Calculated properties

Q: What does HSE06 on r2SCAN geometries give for an H atom (neighbours Zn at 1.73 Å (which has 3 O), Ga at 1.81 Å (3 O); nearest O at 2.55 and 2.77 Å) at an O vacancy holding one H (charge 0; as H on metal; the missing O was bonded to 2 Ga and 1 Zn; nearest metals Ga at 1.6 Å, Ga at 1.9 Å, Zn at 2.3 Å, Ga at 3.0 Å and Ga at 3.3 Å) in amorphous Ga-Zn mixed oxide with a molar Ga-to-Zn ratio of 5:1 (remark: not checked against measurements; a learned potential made the glass; this form is never the stable one in HSE06)?
A: The Fermi contact term of the ¹H hyperfine interaction is 262 MHz, the principal ¹H hyperfine coupling constant of least magnitude is 256 MHz, the ¹H A-tensor principal value (middle by absolute value) is 257 MHz and the principal value of A(¹H) with the largest magnitude is 273 MHz.

Task: estimate the B3LYP-D4/C-PCM result for the second intermediate in the aqueous cleavage of the Si-Si bond of SiF3-SiH2CH3 (a cluster model of carbon-doped silicon) by HF2⁻ (3 further explicit waters, etchant at 1 mol/L, associative path; at this point: adduct).
Answer: length of the Si–Si bond to the leaving group 2.377 Å

Q: What does HISS give for Fe on Ga's site next to interstitial N in wurtzite GaN (P63mc) (net spin 4 μB at charge +2 and 3 μB at charge +1) (remark: may be a broken-symmetry spin state; other motions may carry the capture; such barriers missed their lab check, and real ones can be far lower)?
A: The Marcus-theory energy barrier to electron capture, initial charge +2 is 1.16 eV.

Task: estimate the binary-encounter-Bethe (BEB) theory on G0W0 levels//ωB97X-D3(BJ) result for gaseous B(CH2Ph)Cl2 (name: (benzyl)dichloroborane) (remark: not checked against measurements).
Answer: total electron-impact ionization cross section Q_ion(70 eV) 25.1 Å², total electron-impact ionization cross section Q_ion(100 eV) 24.2 Å², total electron-impact ionization cross section Q_ion(200 eV) 18.9 Å², total electron-impact ionization cross section Q_ion(500 eV) 10.9 Å² and total electron-impact ionization cross section Q_ion(1000 eV) 6.58 Å²

Q: What does LDA on r2SCAN+rVV10 geometries give for a ferroelectric Pca2_1 HfO2(001) film sandwiched between Ti-terminated TiN(111) electrodes under short-circuit conditions (8 cation planes thick, rock-salt TiN strained to fit the film, abrupt single-domain model, polarization counted from cubic fluorite, with 1 O added for each outermost cation at its top interface, at the bottom electrode) (remark: the same calculation in r2SCAN+rVV10 missed its lab check; includes any change in the interface's bonding)?
A: The n-type SBH difference between polarization states (away from minus toward the electrode) is -0.20 eV.

Task: estimate the r2SCAN result for a pair made of vanadium incorporated on the Si sublattice and a native C interstitial in 4H-SiC (4H polytype, charge +3, Cs symmetry, local vibrational mode: the 3rd highest of 4, mostly of atoms other than the defect's C, in a phonon gap).
Answer: kinetic-energy fraction of the mode carried by the higher-contributing of 2 C atoms 1.41 Å from the defect's C 0.58, fractional contribution to the mode kinetic energy from a V neighbour 1.84 Å away from the C of the defect 0.04, fractional contribution of the defect's carbon atom to the kinetic energy of the mode 0.03 and E_kin(atom)/E_kin(mode) for C at 1.41 Å from the defect C (smaller ratio of 2 such atoms) 0.02

Q: What does PBEsol on HSE06 geometries give for the (In_{Ga}–Mg_{Ga}) defect complex in β-Ga2O3 (C2/m) (charge +1, spin 1, on the Ga site with 6 O at a mean 2.00 Å and the Ga site with 6 O at a mean 2.00 Å, about C1 symmetry, nucleus: Ga with 6 O at 1.93 to 2.10 Å, 4.93 Å from the atom with the most spin)?
A: The nuclear quadrupole coupling constant (NQCC) of gallium-69 is 14.1 MHz and the ∫(ρ↑ − ρ↓) dV over the atom's Voronoi cell is -0.005 electrons.

Task: estimate the r2SCAN with HSE06 band edges result for Fe on Ga's site in luzonite Ga3AlAs4 (P-43m) (an ordered alloy) (remark: such peaks were too low in GaN; this method missed its lab check on levels).
Answer: PL peak position for radiative electron capture by the 0 charge state 0.80 eV

Task: estimate the ωB97M-V//ωB97X-D3(BJ) result for the gas-phase reaction PtHF5 + H2 → PtH2F4 + HF (remark: this method missed its lab check on transition metals' reaction enthalpies; a species has a lower, rearranged form; strong spin-orbit coupling is left out).
Answer: enthalpy of reaction at 298 K -502.4 kJ/mol, ΔG of reaction at 100 °C and 1 bar -511.1 kJ/mol, ΔG of reaction at 200 °C and 1 bar -513.1 kJ/mol, ΔG of reaction at 300 °C and 1 bar -515.0 kJ/mol and ΔG of reaction at 400 °C and 1 bar -516.7 kJ/mol

Task: estimate the transition-state theory on r2SCAN+rVV10 result for the reaction N-H* + TiBr4 → N-TiBr3* + HBr (first ligand exchange) on TiN(111) capped by a complete NH layer occupying the next N layer's sites (A = 0.93 nm² per surface cell) (remark: this method missed its lab check on barriers; a higher saddle may lie on the way; a lower path may exist; the products lie above the transition state).
Answer: log rate (base 10, s⁻¹ per free site) with the gas at 1 Torr as the initial state, at 300 °C 3.6, log rate (base 10, s⁻¹ per free site) with the gas at 1 Torr as the initial state, at 400 °C 3.2, log10 of the surface reaction rate constant in s⁻¹, starting from the adsorbed state, at 100 °C 0.7, log10 of the surface reaction rate constant in s⁻¹, starting from the adsorbed state, at 200 °C 3.0, log10 of the surface reaction rate constant in s⁻¹, starting from the adsorbed state, at 300 °C 4.6 and log10 of the surface reaction rate constant in s⁻¹, starting from the adsorbed state, at 400 °C 5.7

Task: estimate the PBEsol result for O diffusion along the Σ5 (001) twist grain boundary in bcc W (remark: the same calculation in r2SCAN missed its lab check).
Answer: segregation energy relative to the most stable site in bulk W (negative = favourable) -3.10 eV

Task: estimate the r2SCAN+rVV10//rev-vdW-DF2 result for the reaction CH3OH* → CH3O* + H* on Rh(111) precovered with 1.9 (Cp) per nm² (1.57 nm² cell) (remark: the same calculation in rev-vdW-DF2 missed its lab check on clean surfaces' barriers; the slab's lower magnetic state isn't used).
Answer: forward barrier Ea,fwd, referenced to the adsorbed reactant 0.63 eV and reverse barrier referenced to the products adsorbed separately 0.93 eV

Q: What does rev-vdW-DF2 give for the reaction Ru(CO)5* → Ru(CO)4* + CO* on Al-terminated RuAl(100) precovered with 16.1 H per nm² (1.61 nm² cell) (remark: this method missed its lab check on clean surfaces' barriers)?
A: The forward barrier Ea,fwd, referenced to the adsorbed reactant is 0.65 eV and the difference in gas-referenced transition-state energy between the covered and clean surfaces (covered − clean) is -0.09 eV.

Q: What does RPBE//r2SCAN+rVV10 give for the reaction O(surface) + 2 HF(g) → 2 F(surface) + H2O(g) on F-terminated α-cristobalite SiO2(101) surface (4.9 F/nm²) after replacement of 2.5 O atoms per nm² with 2 F each (surface area of 1.63 nm² per cell) (remark: not checked against measurements)?
A: The coverage-averaged reaction energy, 1.8 nm⁻² → this coverage is -0.76 eV.

Task: estimate the HSE06-D3(BJ) on r2SCAN+rVV10 geometries result for a single H atom on free-standing monolayer 1H-WS2 with two S vacancies, one per face, as close together as possible (remark: barely checked against measurements).
Answer: E(host) + E(free atom) − E(host + atom) at the lowest-energy site 2.60 eV, deepest-site energy with respect to half a H2 molecule -0.34 eV and deepest-site energy referenced to an adatom on the defect-free sheet -2.20 eV

Q: What does harmonic transition-state theory on rev-vdW-DF2 give for the elementary step HCOOH* → HCOO* + H* on O-covered Ru(0001) with 9.8 preadsorbed O atoms per nm² (in-plane cell area 1.02 nm²) (remark: this method missed its lab check on clean surfaces' barriers; any barrier to entering the layer is left out)?
A: The log10 of the reactive uptake coefficient at 300 °C, excluding site blocking by the layer is -1.7.